| Formula | Space group | Case | Functional | Remark | Surface formation energy [J m⁻²] |
|---|---|---|---|---|---|
| rhombohedral Be2 N2 Zn1 | R-3m | (10-11) slab | r²SCAN | - | 0.68 |
| tetragonal Cu2 Ir1 Zn1 | P4/nmm | (102) slab | r²SCAN | - | 1.76 |
| orthorhombic Sb2 Ti1 | Pnnm | (110) slab | r2SCAN+rVV10 | - | 0.98 |
| cubic Cu2 Mg3 | P4132 | (111) slab | r²SCAN | - | 1.04 |
| orthorhombic Al9 Ir3 Y2 | Cmcm | (001) slab | r²SCAN | - | 1.81 |
| monoclinic As2 O7 Zn2 | C2/c | (11-1) slab | r²SCAN | - | 0.61 |
| rhombohedral K1 P4 Pa2 Sc1 | R-3m | (0001) slab | r²SCAN | - | 0.57 |
| monoclinic Hf3 Mo1 N6 Sc2 | C2/m | (131) slab | r²SCAN | - | 1.56 |
| Ra3SnSi3Se | Cc | (010) surface | r2SCAN+rVV10 | - | 0.53 |
| TiPdSi | Pnma | (112) surface | r²SCAN | - | 2.03 |
| trigonal Ca1 Cr1 O6 Te1 | P-31c | (10-12) slab | r²SCAN | - | 0.74 |
| tetragonal Bi1 Ni2 Th2 | P4/mbm | (111) slab, non-spin-polarized | r²SCAN | - | 1.11 |
| monoclinic Ir8 Na15 O30 Sc7 | C2/m | (110) slab | r²SCAN | - | 1.35 |
| orthorhombic I3 O1 Pa1 | Pnma | (100) slab | r2SCAN+rVV10 | - | 0.13 |
| HfZr2P | P42/n | (111) surface | r²SCAN | - | 1.89 |
| NaLiSn2N2 | Pmc21 | (011) surface | r2SCAN+rVV10 | may be polar | 0.92 |
| monoclinic Al1 Na1 Se2 | Cc | (010) slab | r²SCAN | - | 0.61 |
| orthorhombic As1 In4 P3 | Amm2 | (010) slab | r2SCAN+rVV10 | - | 0.80 |
| triclinic Ag1 Bi4 O10 Re1 | P-1 | (011) slab | r²SCAN | - | 0.32 |
| trigonal Ti2C | R-3m | (10-17) slab | r²SCAN | - | 2.16 |
| cubic Ba1 O6 Pd1 Sr1 Ti1 | F-43m | (110) slab | r2SCAN+rVV10 | - | 1.52 |
| hexagonal Ag13 N11 Ta12 | P-6m2 | (0001) slab | r²SCAN | - | 0.88 |
| Cd9Zn2InPTe11 | P3m1 | (01-11) surface | r²SCAN | may be polar | 0.37 |
| tetragonal Ge4 Sn1 | I41/a | (110) slab | r2SCAN+rVV10 | - | 1.13 |
| orthorhombic Al1 Ge2 Pt4 Sn1 | Cmc21 | (111) slab | r²SCAN | - | 1.26 |
| orthorhombic Ga1 La1 Sb2 | C2221 | (151) slab | r2SCAN+rVV10 | - | 0.87 |
| spinel CdSc2S4 | - | (100) slab | r²SCAN | - | 0.69 |
| MnFeCo | P21/m | (101) surface | r²SCAN | - | 2.21 |
| orthorhombic Na4 S5 Zn3 | Pnma | (001) slab | r²SCAN | - | 0.48 |
| Sc2WAl3 | R-3m | (21-31) surface | r²SCAN | - | 1.81 |
| orthorhombic B2 La1 O6 Y1 | Pmn21 | (120) slab | r²SCAN | - | 0.85 |
| hexagonal Cu1 Ga3 La2 | P6/mmm | (10-11) slab | r²SCAN | - | 1.10 |